Relaxed structures from a DFT study of these cases:
- an O dangling bond (backed by two Hf) with added H near the interface of amorphous HfO2 on monolayer WS2
- an O dangling bond (backed by two Hf) near the interface of amorphous HfO2 on monolayer WS2

They can include metastable forms and reference structures, such as a clean host or a free molecule. Learned potentials proposed many of the starting structures, and made any amorphous part.

A periodic cell (H7Hf46O96S32W16, charge +1), relaxed in HSE06+D3(BJ):
197
Lattice="12.6808 0 0 0 10.9819 0 0 0 19.6542" pbc="T T T"
S 1.428 1.233 1.514
S 4.587 1.235 1.519
S 7.758 1.233 1.501
S 10.946 1.241 1.529
S 3.012 3.972 1.529
S 6.176 3.972 1.504
S 9.368 3.974 1.507
S 12.537 3.976 1.508
S 1.436 6.728 1.503
S 4.593 6.732 1.501
S 7.762 6.727 1.491
S 10.951 6.725 1.495
S 3.021 9.483 1.507
S 6.185 9.476 1.524
S 9.364 9.488 1.54
S 12.539 9.48 1.496
W 7.768 3.068 3.045
W 6.184 5.81 3.045
W 9.352 5.814 3.04
W 10.963 8.553 3.047
W 3.008 0.32 3.072
W 6.178 0.322 3.067
W 9.344 0.334 3.063
W 12.529 0.312 3.066
W 1.429 3.06 3.075
W 4.601 3.064 3.071
W 10.949 3.077 3.067
W 3.019 5.813 3.059
W 12.536 5.811 3.051
W 7.762 8.55 3.058
W 1.437 8.557 3.051
W 4.6 8.558 3.061
S 1.414 1.223 4.612
S 4.594 1.235 4.624
S 10.924 1.241 4.612
S 7.756 1.25 4.609
S 3.022 3.988 4.623
S 6.194 3.987 4.602
S 9.349 3.992 4.601
S 12.531 3.998 4.612
S 1.436 6.729 4.607
S 4.609 6.724 4.602
S 7.769 6.72 4.598
S 10.934 6.72 4.585
S 3.014 9.463 4.614
S 6.184 9.468 4.62
S 9.361 9.455 4.582
S 12.541 9.458 4.599
H 8.99 10.113 6.703
H 11.283 7.415 6.928
H 8.956 3.411 7.144
O 2.387 1.966 7.189
O 12.006 2.578 7.347
O 11.852 10.658 7.312
H 6.27 5.466 7.425
O 12.119 7.504 7.394
O 9.095 10.796 7.369
Hf 10.68 1.195 7.552
O 1.533 4.77 7.626
O 6.648 6.347 7.565
O 3.564 6.686 7.562
O 5.292 3.926 7.769
O 8.891 2.85 7.931
O 4.251 9.805 7.888
O 1.857 9.764 8.018
Hf 3.562 4.809 8.199
Hf 3.028 0.51 8.349
O 5.101 1.12 8.293
Hf 1.018 2.845 8.294
O 11.017 4.981 8.392
Hf 12.603 9.285 8.45
O 7.483 9.033 8.525
Hf 0.074 5.848 8.581
Hf 6.512 2.626 8.666
Hf 3.211 8.215 8.688
Hf 5.906 10.26 8.908
O 1.252 7.51 9.114
O 7.43 0.723 9.288
O 1.023 1.143 9.326
Hf 7.136 7.099 9.262
O 9.05 6.459 9.418
O 10.628 8.879 9.431
Hf 9.034 10.107 9.435
O 10.394 0.768 9.464
O 2.962 3.23 9.471
O 7.426 4.42 9.565
Hf 9.547 4.436 9.607
O 5.221 8.073 9.624
O 0.691 4.26 10.042
O 3.546 5.649 10.072
O 3.12 0.17 10.362
O 12.086 6.559 10.428
O 0.392 9.69 10.401
O 5.903 2.593 10.545
O 11.071 3.252 10.597
O 3.008 8.283 10.845
Hf 10.13 7.396 10.942
O 8.388 8.592 10.886
O 5.745 10.607 10.852
O 8.502 2.715 11.073
O 6.467 6.267 11.089
Hf 1.107 0.51 11.209
Hf 2.599 4.073 11.244
Hf 0.828 7.893 11.223
Hf 10.252 1.624 11.344
Hf 4.55 6.908 11.345
O 8.805 0.001 11.352
O 10.147 5.38 11.406
Hf 7.043 1.129 11.465
Hf 6.805 4.222 11.541
Hf 12.078 4.746 11.667
Hf 3.988 10.193 11.909
O 1.379 5.653 11.951
O 1.678 2.335 12.06
O 4.776 4.474 12.122
O 11.563 8.256 12.139
O 11.972 0.802 12.222
O 5.18 8.579 12.519
O 2.042 10.292 12.537
Hf 8.19 9.353 12.799
O 9.179 7.455 13.044
O 4.464 0.657 13.139
O 6.74 2.524 13.074
O 8.101 4.742 13.108
O 1.435 7.956 13.092
O 7.078 10.956 13.249
O 9.749 1.76 13.326
O 3.699 6.578 13.252
O 12.232 3.658 13.372
O 2.644 4.104 13.534
O 9.895 9.881 13.531
O 12.131 6.215 13.699
Hf 1.699 6.134 14.014
Hf 1.244 2.649 14.118
Hf 10.982 8.007 14.071
Hf 11.124 0.406 14.157
Hf 4.514 4.548 14.166
Hf 8.484 3.078 14.315
O 5.958 5.988 14.271
Hf 4.995 7.806 14.39
Hf 1.567 9.508 14.414
Hf 5.839 0.985 14.488
Hf 8.001 6.34 14.47
O 7.121 8.364 14.485
O 12.208 9.632 14.553
O 1.628 0.604 14.665
O 3.535 9.161 14.871
O 4.841 2.8 15.248
Hf 11.511 4.853 15.206
O 9.957 6.255 15.184
O 12.38 1.846 15.349
O 0.887 4.606 15.313
O 1.412 7.576 15.432
O 10.135 3.351 15.475
O 3.433 5.693 15.542
O 7.483 1.854 15.57
O 7.791 4.596 15.611
O 5.653 10.374 15.715
O 10.13 0.627 15.826
O 9.936 8.794 15.893
O 2.225 2.645 16.071
O 11.985 6.622 16.438
O 5.158 7.82 16.456
O 7.859 7.011 16.592
Hf 1.232 0.8 16.703
Hf 7.011 8.955 16.667
O 1.622 9.753 16.653
Hf 3.847 9.588 16.878
Hf 11.175 2.156 17.049
O 5.452 4.718 17.146
Hf 10.207 7.24 17.143
Hf 4.157 2.504 17.154
O 11.787 4.153 17.177
O 8.036 10.566 17.167
O 3.307 0.617 17.317
Hf 1.195 4.043 17.274
Hf 0.806 7.814 17.278
O 12.049 0.201 17.384
Hf 10.237 10.271 17.378
Hf 7.729 1.581 17.532
Hf 7.493 5.118 17.485
Hf 3.69 6.118 17.464
O 5.792 1.71 17.946
O 1.597 5.988 17.857
O 2.985 8.012 17.865
O 0.517 2.285 17.997
O 3.185 4.048 18.029
O 11.62 8.556 17.96
O 9.744 1.245 18.222
O 8.077 3.424 18.164
O 5.58 9.541 18.18
O 9.367 5.732 18.326
O 8.989 8.609 18.303
O 5.554 5.542 18.375
H 5.76 10.404 18.569
H 9.856 4.986 18.683
H 8.941 8.546 19.259

A periodic cell (H7Hf46O96S32W16, charge -1), relaxed in HSE06+D3(BJ):
197
Lattice="12.6808 0 0 0 10.9819 0 0 0 19.6542" pbc="T T T"
S 1.323 1.327 1.519
S 4.479 1.329 1.514
S 7.652 1.327 1.498
S 10.843 1.334 1.53
S 2.9 4.067 1.53
S 6.064 4.07 1.496
S 9.258 4.063 1.506
S 12.428 4.065 1.512
S 1.33 6.818 1.503
S 4.479 6.825 1.506
S 7.652 6.817 1.483
S 10.84 6.811 1.486
S 2.914 9.575 1.505
S 6.07 9.567 1.514
S 9.253 9.585 1.519
S 12.433 9.576 1.489
W 7.656 3.162 3.043
W 6.073 5.906 3.04
W 9.241 5.907 3.036
W 12.425 5.903 3.05
W 1.328 8.648 3.047
W 7.653 8.642 3.044
W 10.852 8.644 3.032
W 2.902 0.414 3.072
W 6.07 0.413 3.06
W 9.238 0.424 3.059
W 12.425 0.404 3.068
W 1.321 3.153 3.081
W 4.493 3.157 3.067
W 10.84 3.168 3.071
W 2.91 5.906 3.065
W 4.492 8.648 3.061
S 1.312 1.315 4.622
S 4.491 1.327 4.62
S 7.649 1.339 4.606
S 10.819 1.327 4.614
S 2.916 4.077 4.624
S 6.082 4.083 4.599
S 9.236 4.086 4.6
S 12.421 4.091 4.617
S 1.326 6.822 4.607
S 4.502 6.817 4.608
S 7.659 6.818 4.59
S 10.823 6.817 4.579
S 9.252 9.541 4.566
S 12.428 9.543 4.59
S 2.905 9.555 4.612
S 6.081 9.56 4.613
H 9.042 10.105 6.698
H 11.251 7.442 6.977
O 2.465 2.041 7.249
H 9.006 3.414 7.165
O 11.875 10.658 7.284
O 12.042 2.575 7.359
O 12.118 7.524 7.38
O 9.135 10.787 7.366
H 6.287 5.443 7.466
Hf 10.708 1.197 7.573
O 1.576 4.776 7.641
O 6.718 6.305 7.572
O 3.613 6.634 7.657
O 5.31 3.898 7.825
O 4.284 9.808 7.843
O 8.932 2.818 7.923
O 1.884 9.788 7.983
Hf 3.073 0.529 8.344
O 5.149 1.104 8.281
Hf 3.578 4.748 8.312
Hf 1.027 2.869 8.364
O 10.984 5.011 8.362
Hf 12.631 9.293 8.437
O 7.546 8.99 8.508
Hf 0.079 5.831 8.595
Hf 6.57 2.605 8.691
Hf 3.229 8.236 8.654
Hf 5.957 10.223 8.867
O 1.267 7.53 9.081
O 7.477 0.685 9.267
O 1.038 1.133 9.331
Hf 7.189 7.058 9.283
O 10.684 8.856 9.435
Hf 9.079 10.069 9.437
O 10.447 0.729 9.466
O 9.089 6.442 9.463
O 2.944 3.231 9.611
O 7.472 4.393 9.588
Hf 9.595 4.415 9.641
O 5.28 8.096 9.584
O 0.54 4.271 9.914
O 3.694 5.561 10.19
O 3.155 0.183 10.344
O 0.435 9.716 10.386
O 5.937 2.547 10.55
O 12.176 6.56 10.473
O 11.087 3.207 10.622
O 3.042 8.296 10.772
O 5.784 10.559 10.8
O 8.432 8.55 10.885
O 8.533 2.651 11.042
Hf 10.198 7.364 10.977
O 6.479 6.227 11.093
Hf 1.163 0.54 11.226
Hf 0.865 7.948 11.209
Hf 4.61 6.992 11.319
O 8.857 10.94 11.337
Hf 10.282 1.581 11.359
O 10.246 5.356 11.404
Hf 7.08 1.074 11.464
Hf 2.945 4.013 11.488
Hf 6.84 4.167 11.594
Hf 12.186 4.689 11.671
Hf 4.034 10.2 11.89
O 1.5 5.434 11.991
O 1.798 2.315 12.128
O 12.031 0.782 12.221
O 11.628 8.274 12.152
O 4.881 4.244 12.299
O 5.198 8.599 12.531
O 2.075 10.262 12.52
Hf 8.251 9.3 12.808
O 4.588 0.656 13.027
O 9.278 7.413 13.026
O 6.867 2.456 13.07
O 8.19 4.703 13.064
O 3.742 6.546 13.123
O 1.512 7.903 13.059
O 7.143 10.891 13.209
O 9.805 1.731 13.332
O 12.318 3.604 13.401
O 9.946 9.85 13.552
O 2.783 4.051 13.714
O 12.186 6.172 13.675
Hf 1.81 6.098 14.022
Hf 11.054 7.964 14.091
Hf 11.17 0.389 14.164
Hf 1.334 2.619 14.178
O 6.025 5.97 14.18
Hf 8.529 3.076 14.339
Hf 4.991 7.727 14.384
O 7.173 8.33 14.426
Hf 1.604 9.47 14.418
Hf 5.909 0.914 14.477
Hf 4.647 4.486 14.472
Hf 8.046 6.308 14.456
O 12.251 9.618 14.553
O 1.713 0.564 14.699
O 3.557 9.12 14.863
O 4.748 2.479 15.123
Hf 11.579 4.816 15.207
O 10.005 6.206 15.166
O 12.446 1.782 15.373
O 0.961 4.6 15.358
O 1.354 7.554 15.402
O 10.197 3.309 15.488
O 3.517 5.931 15.466
O 7.517 1.828 15.571
O 7.803 4.575 15.556
O 5.714 10.323 15.679
O 10.192 0.566 15.843
O 9.974 8.737 15.908
O 2.265 2.619 16.134
O 5.24 7.842 16.408
O 5.279 4.455 16.526
O 11.986 6.56 16.45
O 7.845 6.981 16.513
Hf 7.044 8.938 16.648
Hf 1.289 0.749 16.748
O 1.635 9.695 16.665
Hf 3.875 9.523 16.883
Hf 11.236 2.119 17.064
Hf 4.241 2.486 17.098
Hf 10.175 7.135 17.143
O 11.844 4.106 17.185
O 8.086 10.561 17.196
O 3.326 0.556 17.331
Hf 1.248 4.029 17.331
Hf 0.845 7.724 17.283
Hf 7.138 5.148 17.433
Hf 10.261 10.207 17.376
O 12.068 0.16 17.454
Hf 7.746 1.61 17.542
Hf 3.937 6.013 17.524
O 3.056 7.933 17.825
O 5.794 1.563 17.933
O 1.603 5.941 17.931
O 0.563 2.246 18.04
O 11.618 8.47 17.975
O 3.273 4.019 18.059
O 9.744 1.335 18.215
O 7.768 3.473 18.207
O 5.613 9.595 18.154
O 9.17 5.683 18.261
O 8.975 8.545 18.281
H 5.762 10.53 18.372
O 5.655 6.017 18.494
H 9.531 4.871 18.623
H 8.84 8.393 19.216

A periodic cell (H7Hf46O96S32W16, net moment 1 μB), relaxed in HSE06+D3(BJ):
197
Lattice="12.6808 0 0 0 10.9819 0 0 0 19.6542" pbc="T T T"
S 1.392 1.267 1.519
S 4.548 1.269 1.52
S 7.72 1.267 1.501
S 10.911 1.274 1.529
S 2.973 4.005 1.532
S 6.135 4.008 1.503
S 9.328 4.006 1.506
S 12.5 4.008 1.51
S 1.399 6.76 1.505
S 4.555 6.766 1.507
S 7.721 6.76 1.49
S 10.911 6.755 1.49
S 2.984 9.517 1.509
S 6.143 9.509 1.521
S 9.324 9.522 1.528
S 12.503 9.516 1.494
W 7.727 3.102 3.045
W 6.145 5.845 3.047
W 9.312 5.848 3.038
W 10.923 8.585 3.039
W 12.493 0.346 3.069
W 2.971 0.354 3.076
W 6.14 0.354 3.066
W 9.307 0.366 3.061
W 1.391 3.094 3.08
W 4.562 3.098 3.072
W 10.91 3.11 3.068
W 2.98 5.846 3.064
W 12.496 5.844 3.051
W 1.399 8.589 3.051
W 4.562 8.591 3.063
W 7.724 8.583 3.054
S 1.378 1.257 4.621
S 4.559 1.268 4.625
S 7.719 1.282 4.608
S 10.887 1.273 4.612
S 2.984 4.021 4.626
S 6.155 4.021 4.604
S 9.309 4.026 4.6
S 12.491 4.032 4.615
S 1.396 6.762 4.609
S 4.57 6.757 4.608
S 7.732 6.756 4.596
S 10.895 6.755 4.582
S 2.975 9.496 4.616
S 6.149 9.501 4.619
S 9.324 9.486 4.575
S 12.5 9.488 4.596
H 9.024 10.112 6.696
H 11.261 7.449 6.96
O 2.436 2.039 7.235
H 8.975 3.425 7.159
O 11.862 10.669 7.288
O 12.019 2.591 7.362
O 12.118 7.533 7.384
O 9.115 10.794 7.365
H 6.268 5.472 7.452
Hf 10.693 1.205 7.561
O 1.561 4.788 7.633
O 6.683 6.339 7.577
O 3.596 6.663 7.641
O 5.295 3.922 7.808
O 8.902 2.845 7.93
O 4.268 9.823 7.862
O 1.871 9.795 7.995
Hf 3.052 0.542 8.344
O 5.128 1.126 8.284
Hf 1.013 2.879 8.347
Hf 3.564 4.778 8.285
O 10.983 5.024 8.375
Hf 12.618 9.304 8.438
O 7.514 9.014 8.521
Hf 0.074 5.848 8.593
Hf 6.543 2.629 8.681
Hf 3.218 8.247 8.67
Hf 5.934 10.252 8.883
O 1.259 7.538 9.097
O 7.456 0.711 9.274
O 1.023 1.148 9.325
Hf 7.157 7.082 9.287
O 10.661 8.87 9.434
Hf 9.059 10.087 9.433
O 10.422 0.749 9.46
O 9.062 6.459 9.458
O 2.947 3.243 9.58
O 7.442 4.422 9.588
Hf 9.57 4.435 9.63
O 5.251 8.106 9.613
O 0.573 4.286 9.939
O 3.649 5.599 10.171
O 3.133 0.203 10.351
O 0.413 9.723 10.39
O 5.916 2.577 10.549
O 12.145 6.572 10.465
O 11.075 3.23 10.604
O 3.022 8.311 10.803
O 5.755 10.604 10.817
O 8.412 8.575 10.888
Hf 10.171 7.382 10.966
O 8.518 2.687 11.051
O 6.452 6.251 11.11
Hf 1.135 0.548 11.216
Hf 0.843 7.95 11.214
Hf 10.269 1.605 11.345
Hf 4.574 6.991 11.345
O 8.835 10.963 11.34
Hf 2.859 4.043 11.433
O 10.214 5.372 11.406
Hf 7.068 1.106 11.457
Hf 6.811 4.196 11.577
Hf 12.153 4.711 11.655
Hf 4.006 10.223 11.894
O 1.468 5.507 11.982
O 1.75 2.342 12.106
O 12.006 0.803 12.219
O 11.601 8.282 12.151
O 4.828 4.322 12.28
O 5.192 8.626 12.522
O 2.049 10.283 12.523
Hf 8.233 9.337 12.8
O 9.24 7.439 13.03
O 4.512 0.669 13.089
O 6.818 2.481 13.066
O 8.143 4.727 13.073
O 1.485 7.928 13.07
O 3.741 6.582 13.215
O 7.105 10.921 13.215
O 9.781 1.743 13.323
O 12.281 3.635 13.387
O 9.93 9.873 13.543
O 2.736 4.079 13.67
O 12.17 6.203 13.694
Hf 1.754 6.118 14.024
Hf 11.025 7.989 14.086
Hf 11.156 0.406 14.159
Hf 1.295 2.643 14.159
Hf 8.51 3.07 14.313
O 5.993 6.005 14.252
Hf 4.592 4.532 14.401
Hf 8.031 6.329 14.448
Hf 5.019 7.813 14.384
O 7.16 8.358 14.447
Hf 1.585 9.494 14.413
Hf 5.876 0.944 14.478
O 12.231 9.63 14.559
O 1.675 0.589 14.687
O 3.538 9.145 14.871
O 4.79 2.609 15.171
Hf 11.543 4.833 15.203
O 9.98 6.23 15.17
O 0.916 4.604 15.343
O 12.418 1.818 15.366
O 1.365 7.575 15.418
O 10.168 3.324 15.474
O 3.422 5.806 15.537
O 7.5 1.842 15.563
O 7.807 4.582 15.555
O 5.683 10.335 15.681
O 10.165 0.596 15.83
O 9.946 8.76 15.899
O 2.248 2.64 16.118
O 5.195 7.847 16.432
O 11.972 6.593 16.451
O 7.838 6.986 16.535
Hf 1.266 0.778 16.732
O 5.351 4.476 16.71
Hf 7.031 8.944 16.661
O 1.624 9.727 16.663
Hf 3.859 9.566 16.883
Hf 11.203 2.136 17.056
Hf 4.213 2.523 17.137
Hf 10.167 7.178 17.142
O 11.804 4.13 17.181
O 8.06 10.567 17.161
O 3.322 0.59 17.322
Hf 1.209 4.035 17.31
Hf 0.801 7.78 17.28
O 12.057 0.178 17.418
Hf 7.27 5.108 17.41
Hf 10.245 10.24 17.373
Hf 7.736 1.594 17.531
Hf 3.752 6.08 17.5
O 5.792 1.625 17.948
O 1.588 5.976 17.896
O 3.011 7.983 17.86
O 0.531 2.266 18.023
O 11.592 8.514 17.972
O 3.207 4.048 18.057
O 9.74 1.281 18.215
O 7.916 3.453 18.172
O 5.599 9.586 18.165
O 9.211 5.714 18.288
O 8.944 8.576 18.276
O 5.572 5.819 18.432
H 5.759 10.497 18.45
H 9.614 4.932 18.671
H 8.846 8.46 19.223
